Calculated properties

InGaAs2 in Cm, No. 8 by PET-OMat-S+D3(BJ) (machine-learned potential) → E − E(Cm order, 56% unlike pairs) 14.57 meV atom⁻¹
MgZnO2 in Cm, No. 8 by PBE+D3(BJ) (remark: doubtful: it includes the strain energy of another functional's geometry) → E − E(Cm order, 56% unlike pairs) 0.700 meV atom⁻¹